DFT results

| compound | space group | case | theory | change of the net moment by a vacancy [μB] |
|---|---|---|---|---|
| wurtz-stannite AgCd2GaS4 | - | neutral cadmium vacancy (V_Cd) | r2SCAN+rVV10 | 0.00 |
| Mg2Ag5Sn | Pbam | neutral Mg vacancy | r²SCAN | 0.00 |
| monoclinic ordered AgTe0.5Se1.5 | Cc | neutral silver vacancy (V_Ag) | r2SCAN+rVV10 | 0.00 |
| CoSiO3 | Pbca | neutral O vacancy | r²SCAN | 0.00 |
| monoclinic B2 Mg1 O6 Pb2 | C2/c | neutral oxygen vacancy (V_O) | r²SCAN | 0.00 |
| orthorhombic As1 Cu1 Pd1 Se2 | Cmc2_1 | neutral selenium vacancy (V_Se) | r²SCAN | 0.00 |
| orthorhombic Ca2 In1 N1 | Cmcm | neutral indium vacancy (V_In) | PBEsol | 0.00 |
| MnAl2O4 spinel | Fd-3m | neutral Al vacancy | r²SCAN | 0.00 |
| 2H delafossite silver aluminate | - | neutral oxygen vacancy (V_O) | r²SCAN | 0.00 |
| tetragonal Ag1 In1 S4 Zn2 | I-42m | neutral sulfur vacancy (V_S) | r2SCAN+rVV10 | 0.00 |
| tetragonal Nb1 Zr1 | P4/nmm | neutral niobium vacancy (V_Nb) | r²SCAN | 0.00 |
| cubic ordered Hf0.75Zr0.25N | Pm-3m | neutral nitrogen vacancy (V_N) | r²SCAN | 0.00 |
| Cu2CdSnTe3Se | Cm | neutral Se vacancy | r2SCAN+rVV10 | 0.00 |
| orthorhombic O5 Sc2 Ti1 | Cmc2_1 | neutral scandium vacancy (V_Sc) | r²SCAN | 1 |
| tetragonal Ba1 La1 Mg1 O6 Ru1 | I-4 | neutral oxygen vacancy (V_O) | r²SCAN | 1.54 |
| cadmoindite (cadmium indium sulfide) | - | neutral indium vacancy (V_In) | r²SCAN | 1 |